DFT results

- Y6Ir5Au intermetallic (space group Immm, orthorhombic): DFT (r2SCAN) V/N 20.4 Å³/atom
- La8PdGa2 intermetallic (space group C2/m, monoclinic): DFT (r2SCAN) V/N 30.7 Å³/atom